Crystal	Symmetry	Case	Method	Remark	Surface energy σ [J/m²]
HgSe2	Pa-3	(210) surface	r2SCAN+rVV10	-	0.3
LuFe₂CrO₆ (101̄4) surface	R3	-	r2SCAN+U	may be polar	1.7